Computed values

| formula | symmetry | case | theory | surface energy σ [J/m^2] |
|---|---|---|---|---|
| Ba2LaGaTe3Se2 | Ima2 | (110) surface | r²SCAN | 0.40 |
| Rb2LiFeF6 | Fm-3m, No. 225 | (100) face | r²SCAN | 0.45 |